First-principles data

Compound  Space group  Method  Remark  Formation energy [eV per atom]
SnCdPb2Te4  Cccm  PET-OMat-S (machine-learned potential)  -  -0.35
Rh8Fe2ZrHfMg4  I4/mmm  PET-OMat-S (machine-learned potential)  -  -0.54
BiYO3  P-3m1  rSCAN  doubtful: it includes the strain energy of another functional's geometry  -2.56
HfSn4S4Se6  P3m1  DFT-r2SCAN  doubtful: it includes the strain energy of another functional's geometry  -0.68